{"compound": "La2ThAl3", "space_group": "P63/mmc", "method": "r²SCAN", "cell volume per atom [A^3/atom]": 27}
{"compound": "Li7Si3", "space_group": "C2/m, #12", "method": "PBE", "formation energy from the elements [eV/atom]": -0.3}
{"compound": "MnCo4P", "space_group": "Cmcm", "method": "r²SCAN", "magnetic moment per atom [μ_B/atom]": 1.6}
{"compound": "Co5Pt13Sn2", "space_group": "P4/mmm, #123", "method": "PBE", "crystallographic density D_x [g/cm^3]": 16.89, "energy relative to competing phases [meV atom⁻¹]": 34, "cohesive energy [eV/atom]": 5.33, "density of states at the Fermi level [per eV per atom]": 0.99}